Calculated properties

- bare Ru(0001), C atom (in C2H5; bonded to 2 H and C, and to 2 Ru of the surface) of reacted EtI (split into C2H5 (on Ru) and I (on Ru)), coverage 0.99 per nm²: r²SCAN ΔSCF on r²SCAN+rVV10 geometries (remark: its lab check passed, but had no case like this; other products may be lower) carbon 1s electron binding energy below the Fermi level after calibration against a single experimental peak 283.95 eV
- β-silicon nitride, Gd incorporated on the Si sublattice: DFT-r2SCAN (remark: this charge state isn't settled) QTAIM charge of the Gd atom with the defect in the +2 charge state 2.03 e, QTAIM charge of the Gd atom with the defect in the +1 charge state 2.01 e
- gas-phase reaction ZnCl(OtBu) → ZnCl(OH) + Me2C=CH2: CCSD(T)//PBE0-D3(BJ) (remark: not checked against measurements) enthalpy of reaction at 298 K 66.0 kJ mol⁻¹
- reaction IrF3Cl(g) + e⁻ → IrF2Cl⁺(g) + F⁻(g) + e⁻: CCSD(T)//ωB97X-D3(BJ) (remark: not checked against measurements; a ground state's spin is unsure) thermodynamic threshold energy at 0 K 10.52 eV
- amorphous InGaZnO4, O atom (bonded to 3 Ga; 3.78 Å from the defect) at interstitial H (charge -1; as H on metal; nearest metals In at 2.1 Å, In at 2.1 Å, Zn at 2.7 Å, Ga at 2.7 Å and In at 2.7 Å): HSE06 on r²SCAN geometries (remark: such values missed their lab check; a learned potential made the glass; usually not the lowest form at this charge) ¹⁷O quadrupolar coupling constant C_Q 5.45 MHz
- α-alumina, Be incorporated on the Al sublattice, charge -1, Be relaxed off the site, no free-carrier scattering, 1e20 defects/cm³, averaged over directions: PBEsol (partly with r²SCAN force constants) + T-matrix and Boltzmann transport (remark: the same calculation in r2SCAN missed its lab check on dopants that give free carriers; the defect's scattering is probably a little low) κ_lat at 300 K with the defect modeled as a pure force-constant perturbation 31.2 W/m-K
- 4H-SiC(0001), with one OH on each top Si atom, band of the O-H stretch of hydrogen-bonded OH bonded to Si (3 modes per cell) at the reacting site before the step O-H* + SiMe3(NMe2) → O-SiMe3* + HNMe2, 1.0 nm² cell: r²SCAN+rVV10 (remark: an idealized termination) harmonic vibrational frequency of the band's lowest mode 3644 cm-1, harmonic vibrational frequency of the band's highest mode 3657 cm-1
- bare Mo(110), reaction SiH2(NEt2)2 → C8H21N2Si* + H* (by C-H scission; SiH2(NEt2)2 = bis(diethylamino)silane), 1.12 nm² cell: r²SCAN+rVV10 (remark: this method missed its lab check on barriers; crowded by its periodic images) activation barrier relative to the adsorbed state 0.70 eV
- copper (#225), decohesion at a (111) layer of indium atoms substituting for copper, 4.52 In per nm² or 1 per 4 primitive cells of the plane, neutral cell, cut between atomic planes 2.06 Å apart: r²SCAN+rVV10 on r²SCAN geometries (remark: not checked against measurements) relaxed cleavage energy (sum over both faces) 2.75 J m⁻²
- C40 NbSi2 (P6222), (10-10) top surface, current in that plane and perpendicular to [-12-10], single crystal with fully diffuse surfaces: r²SCAN + a Boltzmann size-effect model (remark: not checked against measurements; its bulk resistivity comes from a calculation that missed its lab check) square-wire resistivity at 295 K and 5 nm linewidth 41.6 micro-ohm cm, square-wire resistivity at 295 K and 10 nm linewidth 30.7 micro-ohm cm, square-wire resistivity at 295 K and 20 nm linewidth 25.7 micro-ohm cm
- gas-phase reaction CoCp(CO) + SiH3NHSiH3 → CoH(N(SiH3)2)Cp(CO), second reactant: a molecular model of an imide bridge; surface modeled: silicon nitride: ωB97X-D3(BJ) Co Hirshfeld charge (first reactant) 0.15 e, length of the hydrogen–nitrogen bond that reacts in the second reactant 1.01 Å, Mayer bond order of the reacting H-N bond in the second reactant 0.91
- wurtzite zinc oxide (#186), Zn vacancy complexed with Mg incorporated on the Zn sublattice, charge 0, spin 1, about C1 symmetry, nucleus: Zn with 4 O at 1.93 to 2.01 Å, 3.97 Å from the atom with the most spin: DFT-HSE06 zinc-67 nuclear quadrupole coupling constant (NQCC) 17.1 MHz, EFG asymmetry parameter η 0.09, local spin population from Voronoi analysis 0.007 electrons, s contribution to the site's PAW-sphere spin magnetisation -0.005 electrons, local p-channel spin population (PAW-sphere projection) -0.006 electrons, atomic d spin population ρd (PAW sphere) 0.018 electrons
- the gas-phase dissociation NbBr2 → NbBr + Br: ωB97M-V//ωB97X-D3(BJ) (remark: not checked against measurements) BDE(0 K) 4.23 eV
- gas-phase reaction [AlH2(NEt2)]2 → 2 AlH2(NEt2): a collision-limit estimate on ωB97M-V//PBE0-D3(BJ) (remark: not checked against measurements) log10(k∞,max/s⁻¹) at 200 °C -5.4, log10(k∞,max/s⁻¹) at 300 °C -0.9, log10(k∞,max/s⁻¹) at 400 °C 2.3
- P21/c Hf0.5Zr0.5O2 with 12.5% of the cations replaced by Fe, charge-balanced by O vacancies at 3.12% site concentration, stress-free, one quasi-random Hf14Zr14Fe4O62 cell: DFT (LDA) (remark: the gap is narrow, which makes responses unsure) ⟨ε^S⟩, static relative permittivity 19.5, smallest principal component of the clamped static dielectric tensor 16.5, middle principal static relative permittivity at fixed strain 19.8, highest principal static k value at fixed strain 22.1
- F-covered amorphous HfO2 (6.7 F atoms/nm²), reaction Hf(NH3)2* + 4 F* → Hf vacancy + HfF4(NH3)2(g) at a top Hf atom (originally bonded to 5 F and 1 O), 1.19 nm² cell: ωB97M-V//r²SCAN+rVV10 (remark: not checked against measurements; a state may be metastable; one patch of a glass that a learned potential made; the surface is metastable, as it has a lower form) etch product desorption energy 4.57 eV
- ZrCp(NMe2)3 adsorbed on hydroxylated anatase TiO2(001), with 4.7 terminal OH per nm², coverage 0.78 per nm², reacted: ZrC11H24N3 (with H from the surface, on O): HSE06-D3//r²SCAN+rVV10 (remark: not checked against measurements; the real surface's reconstruction is left out; other products may be lower) reaction energy for chemisorption from the gas, with reaction at the surface (negative = exothermic) -2.20 eV
- the reaction AlH2(EtCp)* → AlH(EtCp)* + H* on Al/Co-terminated CoAl(110): r²SCAN+rVV10//rev-vdW-DF2 (remark: the same calculation in rev-vdW-DF2 missed its lab check; the slab's lower magnetic state isn't used) activation energy from the adsorbed reactant 0.06 eV, apparent activation energy relative to the gas-phase reactant -4.55 eV
- a Ge vacancy near the interface of pseudomorphic Si0.5Ge0.5 on Si(001), 7.8 Å into the Si0.5Ge0.5 from interface 1, at a site bonded to 2 Ge + 2 Si, Fermi level at the VBM of Si0.5Ge0.5, against Ge: DFT-HSE06 (remark: one site in one model; not checked against measurements) formation energy (q = -2) 4.03 eV
- SiO2 on the polar faces of 4H-SiC (model 2), C atom (bonded to 4 Si at 1.88 to 1.98 Å; 2.0 Å from the defect's centre; 1.3 Å into the 4H-SiC from the interface at the Si face (0001) of 4H-SiC) at a Si dangling bond (backed by three C) (charge -1; 0.5 Å into the 4H-SiC from the interface at the Si face (0001) of 4H-SiC) in a stack: DFT-HSE06 (remark: one small model of the interface) ground-state intrinsic atomic orbital charge q_IAO of C -1.05 e
- hydrogenated amorphous silicon carbonitride (SiCN:H) with 21% H (modelled as Si46N32C26H28), one HCl molecule: PBE0-D3(BJ) on r²SCAN+rVV10 geometries (remark: not checked against measurements; the glass is a bond-switching model; for the intact gas, which may also react with the glass; in some cells counted from a lower form of the glass) median lowest-site insertion energy E_ins (5 cells, free-gas reference, negative = bound) -0.59 eV
- gas-phase protolysis Pt(MeCp)(CH3)3 + CH3OH → Pt(CH3O)(MeCp)(CH3)2 + CH4: ωB97X-D3(BJ) ΔS_rxn at 298 K and 1 bar -43.5 J/(mol K), ZPE correction to ΔH_rxn -2.6 kJ mol⁻¹
- amorphous In-Zn oxide (In:Zn = 1:2), Zn atom (bonded to 4 O; to 3 O without the defect; 2.39 Å from the defect) at interstitial H (charge -1; as a hydroxyl; nearest metals Zn at 2.3 Å, Zn at 2.4 Å, Zn at 2.5 Å, In at 2.8 Å and Zn at 3.0 Å): LAK on r²SCAN geometries (remark: such values missed their lab check; a learned potential made the glass; metals trap two of the electrons, and in HSE06 such forms are almost never as stable as charge +1) nuclear quadrupole coupling constant C_Q of ⁶⁷Zn 14.2 MHz
- reaction BCl(OH2)(g) + e⁻ → B(OH2)⁺(g) + Cl⁻(g) + e⁻: r²SCAN-D4//ωB97X-D3(BJ) (remark: not checked against measurements) thermodynamic threshold energy at 0 K 7.92 eV
- A-type lanthanum oxide, N incorporated on the O sublattice complexed with Ge incorporated on the La sublattice, charge +2, at a 4-fold site of O, C1 symmetry: RPBE at r²SCAN's lattice (remark: further local modes may be missing) N–O bond length at the defect 1.516 Å
- polar orthorhombic (Pca21) ZrO2 with Al on 6.25% of the cation sites and compensating vacancies on 1.56% of the O sites, clamped to the polar phase's (001) plane at -1% biaxial strain, in its own lowest orientation, one quasi-random Zr30Al2O63 cell: DFT (LDA) (remark: not checked against measurements) calculated bandgap (counting any defect levels) 3.61 eV
- gaseous Nb(NtBu)Cl2⁻, anion of: (tert-butylimido)dichloroniobium: ωB97M-V//ωB97X-D3(BJ) (remark: a ground state's spin is unsure) GS spin multiplicity 3
- conversion of adsorbed Al(C2H5)2 and adsorbed ScBr3 into adsorbed Al(C2H5)2Br and adsorbed ScBr2 on Al/Sc-terminated Al3Sc(111): harmonic transition-state theory on rev-vdW-DF2 (remark: this method missed its lab check on barriers) log10 of the forward rate constant in s⁻¹ at 200 °C, per site at unit coverages -0.8, log10 of the forward rate constant in s⁻¹ at 300 °C, per site at unit coverages 1.5, log10 of the forward rate constant in s⁻¹ at 400 °C, per site at unit coverages 3.1, log10 of the reverse rate constant in s⁻¹ at 300 °C, per site at unit coverages 8.3
- tetragonal P4mm PbTiO3(001) slab between two TiN(001) contacts held at the same potential, 16 cation planes thick, ending in TiO2 below and PbO above, rock-salt TiN strained to fit the film, abrupt single-domain model, at the top electrode: PBEsol with a finer k-mesh on r²SCAN+rVV10 geometries (remark: the same calculation in r2SCAN+rVV10 missed its lab check; the electrode is strained by up to 8.1%; sensitive to the k-mesh; carriers spilled into the film in r2SCAN+rVV10, so barriers and fields reflect a pinned band edge, not the interface; includes any change in the interface's bonding) n-type SBH difference between polarization states (away from minus toward the electrode) 0.21 eV
- Si(100)-(2×1) surface with every dimer terminated by one H per atom, loaded with 3.4 HF/nm², removal of one surface atom as SiF2(g), 1.18 nm² cell: r²SCAN+rVV10 (remark: not checked against measurements; a rebuilt layer, which a real surface needn't reach; an upper bound) lowest removal energy found among the sites, with any ligands supplied by the surface 2.23 eV
- bare, unpassivated (-111) surface of the monoclinic polymorph of ZrO2, C atom (in C6H18HfN3; bonded to 3 H and N; one of 6 alike) of the adsorbed product of the step Hf(NMe2)4 → Hf(NMe2)3* + NMe2*, coverage 0.75 per nm²: HSE06 ΔSCF on r²SCAN+rVV10 geometries (remark: its lab check passed, but had no case like this; the product may have lower forms) C 1s BE (vs. E_vac of the adsorbate-free surface, one-point calibration to experiment) 290.80 eV
- W substituting for one Ni atom at a depth of 0.1 Å in Ni/Si-terminated NiSi(010), axes b < a < c: r²SCAN+rVV10 on rescaled rev-vdW-DF2 geometries (remark: the same calculation in rev-vdW-DF2 missed its lab check on pure metals) E_f(W_Ni) vs. solid W and FM bulk Ni 2.08 eV, segregation energy ΔE_seg referenced to a like site 5.0 Å beneath the surface (negative values favour this site) -0.25 eV